Calculated properties

* monoclinic YSbO4 [P2/c, monoclinic], temperature: 300: Boltzmann equation in PET-MAD, on a structure that the potential relaxed and DFT didn't mean phonon thermal conductivity κph at 300 K from the Peierls-Boltzmann equation with a learned interatomic potential 6.91 W/mK, maximum directional lattice thermal conductivity κ_lat at T = 300 K (BTE with MLIP force constants) 7.78 W/mK, lattice thermal conductivity along the least conductive direction at 300 K (BTE, machine-learned potential) 5.36 W/mK, highest-to-lowest directional ratio of lattice thermal conductivity κl at 300 K obtained by solving the BTE with a machine learning potential (MLP) 1.45, mean phonon thermal conductivity κph at 300 K for isotopically pure material (Boltzmann transport, machine-learned force field) 6.92 W/mK, mode-averaged relative phonon linewidth ⟨Γ/ω⟩ (MLFF + BTE, 300 K) 1.6 %
* KGeTe [Cmcm], wavelength: 633, thickness: 10: PBEsol CIE 1976 a,b chroma 10, solar absorptivity of a planar surface 66 %, visible light transmittance of a film 10 nm thick 69 %, bandwidth of hyperbolic dispersion 0.79 eV, reflectance contrast between polarisations at 633 nm 28 points
* cubic rubidium fluosilicate (Rb2SiF6) [Fm-3m, cubic]: r²SCAN, of the electrons alone, at long wavelengths index of refraction (n) 1.373, refractive index anisotropy (Δn) 0.000 [experiment: refractive index 1.3534 (at 589 nm)]
* rhombohedral rubidium hexafluorotantalate(V) (RbTaF6) [R-3, rhombohedral]: r2SCAN atomic volume 16.2 A^3/atom
* Nb2CS MAX phase [P63/mmc]: r²SCAN, from the Fermi surface mean plasma energy ħω_p 4.99 eV
* tetragonal Ga5CuSe8 [P-4, tetragonal]: r2SCAN total magnetic moment per atom 0.00 μB per atom
* tetragonal barium manganese arsenide (BaMn2As2) [I4/mmm, tetragonal]: HSE06 calculated direct band gap 1.30 eV
* trigonal CdLiCsS2 [P3m1, trigonal]: r²SCAN, of the electrons alone index of refraction (n) 2.067, refractive index anisotropy (Δn) 0.007